First-principles data

Calculations on a sheet of KSnFI2 in P21/m (1 layer) with rVV10 yield an ionization potential of 5.62 eV.

With vdW-DF3-opt1, we obtain for Nb3HfCa4N8 in R-3m, No. 166 a formation energy of -1.58 eV/atom.

With HISS, we obtain for a neutral H interstitial defect in AlTi2 in I4/mmm, No. 139 (27-atom cell) a density of states within about 0.4 eV of the Fermi level of 0.540 states/eV per atom.

Calculations on In5As2Sb3 in R-3m, No. 166 with PBEsol yield a density of states within about 0.2 eV of the Fermi level of 0.557 states/eV per atom, a shear modulus (Hill average) of 21.72 GPa, a Young's modulus (Hill average) of 58.28 GPa, an elastic constant C11 of 89.92 GPa, an elastic constant C12 of 39.77 GPa and an elastic constant C13 of 53.54 GPa.

With r2SCAN, we obtain for a neutral Ga vacancy (12-fold site) in Ga6Ni4Ba in P-6m2, No. 187 (33-atom cell) a mean outward shift of the defect site's first shell of neighbours of -0.025 Å and a largest shift of a host atom of 0.224 Å.

With PBEsol, we obtain for a neutral Ga vacancy in Ti2GaGe3 in Amm2 (54-atom cell, from the pure elements) a formation energy of 1.38 eV.

With vdW-DF-C09, we obtain for V substituting for Ti in TiMnGa4 in P4/mmm (1 in 4) (remark: doubtful: the result may owe much to the strain of another method's geometry) a density of states within about 0.4 eV of the Fermi level of 0.392 states/eV per atom.

Calculations on a (10-10)-oriented Ti3Hf3GeSi2 surface in P-62m, No. 189 (6.0 Å film) with PBEsol yield a surface energy of 2.68 J/m2.

With r2SCAN+SOC, we obtain for a substitutional Zn atom (site 2 of 2) in 4H-silver (1 in 36) a density of states within about 0.4 eV of the Fermi level of 0.242 states/eV per atom.

Calculations on the (100) surface of La5PSb4 in I4/mmm (9.0 Å film) with r2SCAN yield a surface energy of 0.97 J/m2.

With HSE06, we obtain for the (010) surface of Ni3Cu in C2/m (3.7 Å film) (remark: doubtful: the run may have ended in a false, metastable or unconverged electronic or spin state) a magnetic moment of 0.68 μB/atom.

Calculations on Co substituting for Cu in Cu2CaO2 in I41/amd, No. 141 (25% Co) with LDA+U yield a net spin moment of the cell of 2 μB and a largest spin moment on one atom of 2.022 μB.